Simulation summary

crystal & symmetry & case & theory & remark & result \\
\hline
AgInSe$_2$ & R$\bar{3}$m, rhombohedral & Ag vacancy migration, path: the easiest & r2SCAN on a learned potential's paths & - & diffusion barrier 0.14 eV \\
Zn0.125Mg0.875V2O4 & I41/a & random alloy & r2SCAN+U & - & average sphere-integrated spin moment magnitude per V atom 1.50 Bohr magnetons \\
GeRb$_2$S$_3$ & C2/m, monoclinic & F at the S position, site 4i at 0.39 0 0.59 & r2SCAN+rVV10 with HSE06 band edges & - & (+/−) thermodynamic transition level above the valence band edge 2.21 eV; (+/−) thermodynamic transition level below the conduction band edge 1.19 eV \\
GaInO$_3$ & R$\bar{3}$, rhombohedral & Si at the Ga position, in the growth that favours it most & r2SCAN with HSE06 band edges & - & E$_f$(q = +1, E$_F$ = E$_{VBM}$) -2.32 eV; E$_f$(q = 0, E$_F$ = E$_{VBM}$) 1.08 eV \\
HfO$_4$Zn$_2$ & C2/m, monoclinic & (201) face, outermost layer a half layer of O, subsurface a half layer of Hf, a half layer of O and Zn & r²SCAN & - & E − E$_{VBM}$ of occupied surface states 0.99 eV; energy of the lowest unoccupied surface state below the CBM 0.36 eV; scalar surface stress ½ Tr f (positive if tensile) 0.5 N/m \\
quartz (O$_2$Si) & P3$_2$21, trigonal & C at the O position paired with F at the O position & HSE06 & the host may rearrange around C_O–F_O(+3); C_O–F_O(+3) may not be converged & E$_{bind}$ (($\mathrm{C_{O}}$–$\mathrm{F_{O}}$)$^{•••}$ formed from $\mathrm{C_{O}}^{••}$ + $\mathrm{F_{O}}^{•}$, energy released on pairing) -1.23 eV \\
ordered ZnTe$_{0.75}$Se$_{0.25}$ & P$\bar{4}$3m, cubic & N at the Se position, in the growth that favours it most & r2SCAN+rVV10 with HSE06 band edges & - & E$_f$(q = 0, E$_F$ = E$_{VBM}$) 2.52 eV; E$_f$(q = -1, E$_F$ = E$_{VBM}$) 2.60 eV \\
BiCaO$_3$ & R3, rhombohedral & (11$\bar{2}$0) face, outermost layer O, subsurface O and O, from the bulk band edges & r²SCAN & - & electron affinity χ 4.23 eV \\
Cu2BeSnSe4 & I-4 & Li on Be's site, in the growth that favours it most & r2SCAN with HSE06 band edges & - & formation energy with the Fermi level at midgap 0.29 eV \\
Ti2RhIrAs2 & Pm & Te on As's site, site 1a at 0.37 0 0.12, in the growth that favours it most & r2SCAN with HSE06 band edges & further charges may be stable & E$_f$(q = +1, E$_F$ = E$_{VBM}$) -0.31 eV; E$_f$(q = 0, E$_F$ = E$_{VBM}$) 1.41 eV \\
ordered In$_{0.25}$Al$_{0.75}$Sb & P$\bar{4}$3m, cubic & (110) face, outermost layer Al$_2$Sb$_2$, subsurface InAlSb$_2$, from the bulk band edges & r2SCAN+rVV10 & - & electron affinity χ 3.85 eV \\
CsH$_3$Mg & R$\bar{3}$m, rhombohedral & excess electron self-trapped as a small polaron & r²SCAN & no self-trapped carrier was found & trapping energy E$_{trap}$ 0.00 eV \\
rhombohedral Al$_4$C$_3$ & - & N at the C position, site 6c at 0 0 0.22, in the growth that favours it most & r2SCAN with HSE06 band edges & further charges may be stable & formation energy with the Fermi level at midgap -0.06 eV \\
BaSr2Ca & Fm-3m & (111) surface, ending in half a plane of Ba over Sr & r²SCAN & - & displacement of surface barium atoms away from the middle of the slab -0.04 Å \\
W$_{0.872}$Sn$_{0.128}$S$_2$ & R3m, rhombohedral & randomly substituted solid solution & r2SCAN+rVV10 & The semilocal gap was 0.05 eV narrower at other k-points than at the end members' valleys, so the gap is too wide by about that & mean W–S NN distance 2.42 Å; mean Sn–S NN distance 2.56 Å \\
monoclinic HfO$_2$ & - & Si at the Hf position paired with W at the Hf position & PBE0 & some electrons of Si_Hf–W_Hf(-3) may be the host's own & (2−/3−) thermodynamic transition level above the valence band edge 5.90 eV; (3−/4−) thermodynamic transition level above the valence band edge 6.05 eV \\